First-principles data

## amorphous InGaZnO4 with a low mass density of 4.75 g cm⁻³, O atom (bonded to 2 In and 1 Ga; 3.21 Å from the defect) at interstitial H (charge -1; as H on metal; nearest metals Ga at 1.6 Å, Ga at 2.0 Å, Ga at 2.8 Å, Zn at 3.3 Å and In at 3.4 Å)
LAK on r²SCAN geometries results
remark: such values missed their lab check; a learned potential made the glass; usually not the lowest form at this charge
quadrupole coupling C_Q of ¹⁷O: 4.72 MHz